DFT results

Compound, Case, Functional, Remark, Nuclear quadrupole coupling constant C_Q of ¹⁷O [MHz]
amorphous InGaZnO4 (a-InGaZnO4), "O atom (bonded to 1 In, 1 Ga and 2 Zn; 2.89 Å from the defect) at interstitial H (charge +1; as a hydroxyl; nearest metals Zn at 2.2 Å, In at 2.6 Å, Ga at 2.7 Å, In at 2.8 Å and Ga at 2.9 Å)", HSE06 on r2SCAN geometries, such values missed their lab check; a learned potential made the glass, 2.45